{"compound": "hexagonal intermetallic Ti₃Pd₂In₃", "space_group": "No. 189", "method": "DFT (r2SCAN)", "number of electrons in occupied 5p states per In atom": 2.4, "mean energy of the filled indium 5p states measured from the Fermi level [eV]": -3.06}